Computed values

*SiH3N(CH3)2 → *N(CH3)2 + *SiH3 on the Si-terminated (112) facet of tetragonal-phase WSi2
functional: optB88-vdW//rev-vdW-DF2
remark: the same calculation in rev-vdW-DF2 missed its lab check
forward activation barrier from the adsorbed reactant: 0.64 eV
E_TS relative to the gas-phase reactant: -0.69 eV

bare TiN(100) surface, MoCl5 adsorbed on a full inhibitor layer of HCOOH (bound by HCOOH → CHO2* + ½ H2; 5.6 per nm²), supercell area 1.78 nm², p_gas = 10 Pa
functional: transition-state theory on optB88-vdW//r2SCAN+rVV10
remark: not checked against measurements; each molecule is taken to wait as the bound ion; the adsorbed precursor is ionized, so this holds only at about one per cell; with estimated vibrations
log10 of the equilibrium site occupancy (fraction of sites) by the intact molecule at 400 °C, neglecting reactions: -3.8